First-principles data

Within MACE-MPA-0 (machine-learned potential), a Sn_i^{0} center in Si6Ge5Sn (space group No. 156) (36-atom cell, from the pure elements) is found to have a formation enthalpy of 2.21 eV.

A V_Ti^{0} center in Al2Ru4NbTi (space group No. 166) (32-atom cell, from the pure elements) was studied in r²SCAN, where its formation enthalpy equals 5.43 eV.

Within GGA-PBE, a Pt_i^{0} center in PtSrSi (space group No. 198) (24-atom cell, from the pure elements) is found to have a formation enthalpy of 1.00 eV.

Within r²SCAN, a P_Al^{0} center (next to 4 P) in Al2Ga4P3As3 (space group No. 156) (36-atom cell, from the pure elements) is found to have a formation enthalpy of 3.35 eV.

Within PET-OMAD-S (machine-learned potential), a N_i^{0} center in Sn6CuAu5 (space group No. 148) (24-atom cell, from the pure elements) is found to have a formation enthalpy of 1.64 eV.

A V_O^{0} center (3-fold site) in baddeleyite (ZrO2) (24-atom cell, Zr-rich) was studied in MACE-MPA-0 (machine-learned potential), where its formation enthalpy equals 0.59 eV.

A Sn_Ge^{0} center in Sn2GeSiO8 (space group No. 6) (48-atom cell, from the pure elements) was studied in GGA-PBEsol, where its formation enthalpy equals 0.13 eV.

A V_N^{0} center (site 1 of 4) in α-Ge3N4 (28-atom cell, N-rich) was studied in GGA-PBE (remark: doubtful), where its formation enthalpy equals 2.41 eV.